{"compound": "Pca2₁ HfO2 with 6.25% Gd on cation sites, compensated by vacancies on 1.56% of O sites", "system": "polar-phase (001) in-plane lattice, ε_∥ = -1%, this phase in its lowest-energy epitaxial orientation, single quasirandom Hf30Gd2O63 supercell", "method": "DFT-PBEsol", "remark": "not checked against measurements", "energy relative to the polar Pca21 film [meV per formula unit]": 0.0}
{"compound": "monoclinic (P21/c) Hf0.5Zr0.5O2 with La on 12.5% of the cation sites and compensating vacancies on 3.12% of the O sites", "system": "clamped to the polar phase's (001) plane at +2% biaxial strain, in its own lowest orientation, one quasi-random Hf14Zr14La4O62 cell", "method": "r2SCAN+rVV10", "remark": "not checked against measurements; the polar phase is strongly distorted", "energy relative to the polar Pca21 film [meV per formula unit]": -24.9}
{"compound": "antipolar orthorhombic Pbca Hf0.5Zr0.5O2 with a strontium cation fraction of 3.12% and a compensating oxygen-vacancy concentration of 1.56% of O sites", "system": "polar-phase (111) in-plane lattice, ε_∥ = +3%, this phase in its lowest-energy epitaxial orientation, single quasirandom Zr16Hf15SrO63 supercell", "method": "HSE06 on r2SCAN+rVV10 geometries", "remark": "not checked against measurements", "energy relative to the polar Pca21 film [meV per formula unit]": 4.1}
{"compound": "Pca2₁ ZrO2 with 6.25% La on cation sites, compensated by vacancies on 1.56% of O sites", "system": "polar-phase (111) in-plane lattice, ε_∥ = 0%, this phase in its lowest-energy epitaxial orientation, single quasirandom Zr30La2O63 supercell", "method": "r2SCAN+rVV10", "remark": "not checked against measurements", "energy relative to the polar Pca21 film [meV per formula unit]": 0.0}
{"compound": "Nd-doped, O-deficient tetragonal HfO2 (P42/nmc) with Nd on 6.25% of cation sites and compensating vacancies on 1.56% of O sites", "system": "polar-phase (111) in-plane lattice, ε_∥ = +2%, this phase in its lowest-energy epitaxial orientation, single quasirandom Hf30Nd2O63 supercell", "method": "r2SCAN+rVV10", "remark": "this method missed its lab check; the tetragonal cell is distorted, and is tetragonal only on average", "energy relative to the polar Pca21 film [meV per formula unit]": 12.1}
{"compound": "In-doped m-HfO2 (P21/c), 6.25 cat% In, with 1.56% compensating O vacancies", "system": "polar-phase (001) in-plane lattice, ε_∥ = -2%, this phase in its lowest-energy epitaxial orientation, single quasirandom Hf30In2O63 supercell", "method": "DFT-PBEsol", "remark": "not checked against measurements", "energy relative to the polar Pca21 film [meV per formula unit]": -48.4}
{"compound": "Al-doped m-HfO2 (P21/c), 12.5 cat% Al, with 3.12% compensating O vacancies", "system": "polar-phase (001) in-plane lattice, ε_∥ = 0%, this phase in its lowest-energy epitaxial orientation, single quasirandom Hf28Al4O62 supercell", "method": "r2SCAN+rVV10", "remark": "not checked against measurements; a more distorted form of the stress-free polar phase is lower", "energy relative to the polar Pca21 film [meV per formula unit]": -49.7}
{"compound": "antipolar orthorhombic Pbca Hf0.5Zr0.5O2 with a barium cation fraction of 3.12% and a compensating oxygen-vacancy concentration of 1.56% of O sites", "system": "polar-phase (001) in-plane lattice, ε_∥ = +2%, this phase in its lowest-energy epitaxial orientation, single quasirandom Zr16Hf15BaO63 supercell", "method": "HSE06 on r2SCAN+rVV10 geometries", "remark": "not checked against measurements", "energy relative to the polar Pca21 film [meV per formula unit]": -20.3}